First-principles data

DFT-r2SCAN run on CuAlGeSe4 (I-4) finished: DOS effective mass md* of the conduction band = 0.72 m_e, conduction-band effective DOS at 300 K = 1.5e+19 per cm³, energy separation to the next conduction band = 1.07 eV, hole effective mass mh* = 0.93 m_e, hole DOS effective mass = 2.8 m_e, effective density of states at the valence band edge at 300 K = 1.2e+20 per cm³
r2SCAN+rVV10 run on C₂₂H₁₄O₃ (P1̄) finished: DOS effective mass md* of the conduction band = 10 m_e, conduction-band effective DOS at 300 K = 8.3e+20 per cm³, energy separation to the next conduction band = 0.02 eV, hole effective mass mh* = 11 m_e, hole DOS effective mass = 11 m_e, effective density of states at the valence band edge at 300 K = 9e+20 per cm³
DFT-r2SCAN run on RbNaTa2O6 (P4/mmm) finished: DOS effective mass md* of the conduction band = 1.9 m_e, conduction-band effective DOS at 300 K = 6.3e+19 per cm³, energy separation to the next conduction band = 0.00 eV, hole effective mass mh* = 2.1 m_e, hole DOS effective mass = 8.5 m_e, effective density of states at the valence band edge at 300 K = 6.2e+20 per cm³
r2SCAN+U run on Fr2Cu3NiF10 (P-1) finished: DOS effective mass md* of the conduction band = 4.9 m_e, conduction-band effective DOS at 300 K = 2.7e+20 per cm³, separation between the lowest conduction band and the next one of the same spin = 0.12 eV, energy of the opposite-spin conduction band minimum above the CBM = 2.55 eV, hole effective mass mh* = 11 m_e, hole DOS effective mass = 7.8 m_e